Simulation summary

Formula	Space group	Case	Functional	Remark	Formation energy [eV/atom]
cubic ordered Mg₁.₇₅Cd₀.₂₅Si	P4̄3m, #215	-	r2SCAN meta-GGA	-	-0.16
monoclinic Bi₅PbHg₂	Cm, #8	-	HSE06 hybrid DFT	doubtful: it includes the strain energy of another functional's geometry	0.10
cubic RhSi₂	Fm3̄m, #225	-	rMS-RPBEl	-	-0.47
La3O	R-3c	-	DFT (PBEsol)	-	-1.39
tetragonal LaLi₂Si₂	P4/mmm, #123	-	PET-OMAD-S (machine-learned potential)	-	-0.46
Zr2InN	P63/mmc	-	DFT (PBEsol)	-	-1.24
triclinic Ni₅Au₂Rh₄	P1̄, #2	-	DFT (PBEsol)	-	0.11
trigonal CdSnSe₂	P3m1, #156	-	rev-vdW-DF2	-	-0.31
Ti4CoHg3	P4/mmm	-	PET-OMat-S (machine-learned potential)	doubtful: it relaxed to a cell whose proportions differ from the given one's by over 8%	-0.09
tetragonal Co₂TiHfGe₄	P4mm, #99	-	DFT-LDA	doubtful: it includes the strain energy of another functional's geometry	-0.55
rhombohedral TaHfCSi	R3m, #160	-	r2SCAN meta-GGA	-	-0.58
monoclinic Ca₃SrGe₄O₁₂	Pm, #6	-	SevenNet-l3i5 (machine-learned potential)	-	-2.21
trigonal TiSn₄S₄Se₆	P3m1, #156	-	DFT-LDA	doubtful: it includes the strain energy of another functional's geometry	-0.54
monoclinic Ni₈Pt₂Fe	C2/m, #12	-	SevenNet-0 (machine-learned potential)	-	0.01
IrNiCu2Ag3	Cm	-	SevenNet-l3i5 (machine-learned potential)	-	0.26
trigonal SnCsSbBr₆	P312, #149	-	PET-OMat-S (machine-learned potential)	-	-1.12
trigonal PtNi₆Ge₄	P3m1, #156	-	DFT (PBEsol)	-	-0.27
hexagonal Al₃AgTi₂	P6₃/mmc, #194	-	GAM	-	-0.22
monoclinic AgRhP₂O₈	C2/m, #12	-	MS-PBEl	doubtful: it includes the strain energy of another functional's geometry	-1.37
Na2ScSbSe2S2	P2/m	-	r2SCAN meta-GGA	-	-1.33
hexagonal FeGe	P6/mmm	-	MACE-MPA-0 (machine-learned potential)	-	-0.13
rhombohedral Ge₂AlTaO₆	R3̄, #148	R-3 order with 0% unlike pairs	rev-vdW-DF2	-	-2.22
rhombohedral CrCaF₆	R3̄, #148	-	r2SCAN meta-GGA	-	-3.33
orthorhombic ordered Ta₀.₅Nb₀.₅N	Pmma, #51	-	DFT (PBEsol)	-	-1.29